DFT results

Task: estimate the LAK on r²SCAN geometries result for an O atom (bonded to 2 In, 1 Ga and 1 Zn; 3.98 Å from the defect) at interstitial H (charge +1; as a hydroxyl; nearest metals Zn at 2.4 Å, Zn at 2.5 Å, In at 2.7 Å, Ga at 2.7 Å and Zn at 2.8 Å) in InGaZnO4 quenched into the amorphous state at 3 K ps⁻¹ (remark: such values missed their lab check; a learned potential made the glass; includes a lasting rearrangement of the glass).
Answer: electric quadrupole coupling constant C_Q of the O-17 nucleus -2.60 MHz

Q: What does harmonic transition-state theory on rev-vdW-DF2 give for the reaction Hacac* → acac* + H* on Al/Ir-terminated IrAl(110) (Hacac: acetylacetone (enol), acac: acetylacetonate) (remark: this method missed its lab check on barriers)?
A: The log10(k_1/s⁻¹), forward step, T = 200 °C is 11.4, the log10(k_1/s⁻¹), forward step, T = 300 °C is 11.7, the log10(k_1/s⁻¹), forward step, T = 400 °C is 11.8, the log10 of the reverse reaction rate per site in s⁻¹ at unit coverages and 300 °C is 5.2 and the log10 of the reactive sticking probability at 300 °C is 0.0.

Task: estimate the rev-vdW-DF2//r²SCAN+rVV10 result for the reaction H* + H* → H2(g) (recombinative desorption) at neighbouring atoms of two dimers in one row (Ge-H and Ge-H) on otherwise clean 2×1-reconstructed Ge(001) under an in-plane strain of −3.0% (cell cross-section 2.41 nm² parallel to the surface) (remark: not checked against measurements; a state with two lone dangling bonds may have a lower, spin-polarized form).
Answer: reaction energy ΔE_r to the isolated products 0.27 eV and reaction energy to the adsorbed products, before desorption 0.43 eV

Task: estimate the PBE0-D3(BJ)//ωB97X-D3(BJ) result for the gas-phase dissociative ionization e⁻ + Se(OH)(OiPr) → Se(OiPr) + OH⁺ + 2 e⁻ (remark: not checked against measurements).
Answer: 0 K thermochemical threshold energy 15.73 eV

Q: What does RPBE give for Co on the Ni site at the (110) twin boundary in MnP-type NiSi (0.68 nm² per solute atom) (remark: not checked against measurements; the fracture surfaces are metastable)?
A: The Rice-Wang change in work of separation per solute atom, solute at its most stable site on either fracture surface (negative if embrittling) is 0.09 eV.

Task: estimate the rev-vdW-DF2//r²SCAN+rVV10 result for the etch step (*O)SiF3 + SF4(g) → *OSF3 + SiF4(g) (SF4 breaking the last Si-O back bond; once the site has reacted with 2 HF) on hydroxylated α-cristobalite SiO2(101) (4.9 OH/nm², single silanols) (computational cell spanning 1.63 nm² in the surface plane) (remark: not checked against measurements).
Answer: energy of adsorption before reaction (negative = favourable) -0.47 eV, relative energy of the separated products (separated reactants = 0) 0.13 eV, reaction energy from separated reactants to separated products at the most favorable site found -0.28 eV and adsorbed product complex energy with respect to the isolated reactants -0.06 eV

Task: estimate the PBEsol result for ilmenite CaTiO3 (unstressed) (remark: not checked against measurements; the ilmenite-type cell's phonons weren't tested).
Answer: E_rel (perovskite reference) 233.5 meV per formula unit

Task: estimate the r²SCAN+rVV10 result for a shorted capacitor of wurtzite Al0.67Sc0.33N (0001) between Al(111) electrodes (8 cation planes thick, ordered alloy with zigzag chains of the rarer cation, fcc Al strained to fit the film, abrupt single-domain model, planes counted from the interface that the polarization points away from) (remark: not checked against measurements; an electrode reconstructed).
Answer: layer-resolved density of states at E_F for cation layer 1 0.029 per eV per cation, layer-resolved density of states at E_F for cation layer 2 0.0037 per eV per cation, layer-resolved density of states at E_F for cation layer 3 0.00052 per eV per cation, layer-resolved density of states at E_F for cation layer 4 0.00014 per eV per cation, layer-resolved density of states at E_F for cation layer 5 0.00022 per eV per cation and layer-resolved density of states at E_F for cation layer 6 0.0012 per eV per cation

Task: estimate the DD-r²SCAN result for the tin–platinum complex (SnSi–PtSi) in silicon (overall spin moment 0 μB when the defect charge is 0, 1 μB when it is -1) (remark: the spin is unsure).
Answer: configuration-coordinate difference ΔQ between the q = 0 and q = -1 equilibrium geometries 1.75 amu^½ Å and max. atomic displacement, 0/-1 0.09 Å

Task: estimate the r2SCAN result for C54 TiSi2 with Ni substituted on Ti sites at the (011) twin boundary (area per solute 1.13 nm², axis convention a < b < c) (remark: not checked against measurements).
Answer: lowest segregation energy, referenced to a substitutional site in bulk TiSi2 (negative values favour segregation) -0.10 eV

Task: estimate the r2SCAN result for interstitial N in wurtzite AlN [P63mc] (charge -3, atom: N with 5 Al at 1.78 to 2.03 Å, part of the defect).
Answer: ground-state q_Bader(N) -2.38 e and Δq_Bader(N) relative to the pristine bulk 0.02 e

Task: estimate the DD-PBE0 result for the N_O defect in a-In-Zn-O (In/Zn = 1/1) (at an O site originally bonded to Zn at 1.96 Å, In at 2.09 Å, In at 2.14 Å, Zn at 2.22 Å, Fermi level at the conduction band minimum, against ½N2 and ½O2) (remark: a learned potential made the glass; not checked against measurements, and a related check on crystals missed; one site in one model; includes a lasting rearrangement of the glass).
Answer: defect formation energy E^f[X^q] for q = +1 5.14 eV

Task: estimate the LDA on r²SCAN geometries result for the (111) coherent twin boundary in gallium(III) arsenide [F-43m] (rotation twin, 3% tensile strain normal to the plane, including the work done against that constant stress) (remark: not checked against measurements).
Answer: planar fault energy 18.8 mJ/m²

Task: estimate the LAK + Boltzmann transport with a constant relaxation time result for CuNbTe2 [P21/m] (r2SCAN structure, axes b < a < c) (remark: the same calculation in r2SCAN missed its lab check on Hall coefficients for a constant mean free path; so anisotropic that a polycrystal's value can lie far from the mean).
Answer: directionally averaged low-field Hall coefficient R_0 at T = 295 K 3.21 ×10⁻¹⁰ m³/C

Q: What does PBEsol + defect scattering theory give for off-center substitutional O at the Rh site in rhodium silicide [Pnma] (remark: not checked against measurements; only the initial slope, as a whole at.% may add far less)?
A: The orientationally averaged specific residual resistivity (dilute limit) is 157 μΩ cm per at.%.

Task: estimate the rev-vdW-DF2 result for the surface dissociation step CH3CHCHC(CH3)O* + * → CH3CCHC(CH3)O* + H* on Al/Ni-terminated NiAl(110) (remark: not checked against measurements).
Answer: energy change of the surface reaction, each species adsorbed on its own 0.31 eV

Q: What does rev-vdW-DF2 give for SiHI* → SiI* + H* on the Si-terminated tetragonal WSi2(112) surface (remark: not checked against measurements)?
A: The energy change of the surface reaction, each species adsorbed on its own is -0.20 eV.

Q: What does r²SCAN+rVV10//rev-vdW-DF2 give for dissociation of adsorbed cyclo[CCCH(O)CHCH] into cyclo[CCCCH(O)CH]* and H* on Ru(10-15) (remark: the same calculation in rev-vdW-DF2 missed its lab check)?
A: The E_a from the adsorbed reactant is 0.77 eV.

Q: What does CCSD(T)//ωB97X-D3(BJ) give for the gas-phase dissociative ionization e⁻ + BCl2(OMe) → BCl2 + OCH3⁺ (rearranged) + 2 e⁻ (remark: not checked against measurements)?
A: The 0 K thermochemical threshold energy is 13.00 eV.

Task: estimate the r2SCAN result for an interstitial O2 molecule in amorphous In-Ga-Zn oxide (In:Ga:Zn = 1:4:1) (charge -1, as a superoxide ion, with O bonded to Zn at 2.16 Å, and O bonded to Zn at 2.14 Å, In at 2.46 Å) (remark: a learned potential made the glass).
Answer: distance between the two bonded oxygen atoms 1.323 Å, highest defect-mode frequency in the harmonic, fixed-host approximation 1185 cm⁻¹ and average net Bader charge on that O -0.39 e

Task: estimate the r2SCAN result for a self-supporting film (orientation (0001), thickness 0.43 nm) of osmium [P63/mmc] (2 atomic layers thick, [1-100] transport direction, T = 300 K) (remark: not checked against measurements).
Answer: G_ball/W (ΔE_F = -0.2 eV) 7.75 G₀/nm, G_ball/W (ΔE_F = -0.1 eV) 7.97 G₀/nm, G_ball/W (ΔE_F = +0.1 eV) 9.73 G₀/nm and G_ball/W (ΔE_F = +0.2 eV) 10.3 G₀/nm

Q: What does LDA give for polar orthorhombic (Pca21) ZrO2 with Mg on 3.12% of the cation sites and compensating vacancies on 1.56% of the O sites ((001) film at +2% biaxial strain, one quasi-random Zr31MgO63 cell, uniform polarization reversal through the tetragonal structure) (remark: not checked against measurements; the band's highest image may be no saddle; the tetragonal structure is no minimum here, so the path may pass by others)?
A: The ΔE_sw (switching barrier) is 33.0 meV per formula unit.

Task: estimate the r²SCAN+rVV10 result for a neutral Ge atom on Si's site in clean Si(001)-(2×1) under −1.5% biaxial strain (cell cross-section 2.29 nm² parallel to the surface) (remark: this method missed its lab check).
Answer: layer-9-to-layer-6 segregation energy, negative values favour segregation 0.00 eV

Q: What does r2SCAN give for substitutional Zn on an Hf site near the amorphous HfO2/amorphous In3GaZn2O8 interface (5.8 Å deep in the a-HfO2 layer measured from interface 2, bonded to 6 O) (remark: one site in one model; a metastable level in HSE06; the same calculation in HSE06 missed its lab check)?
A: The ε(0/-1) − E_VBM, a-In3GaZn2O8 is 0.34 eV and the ε(-1/-2) − E_VBM, a-In3GaZn2O8 is 0.44 eV.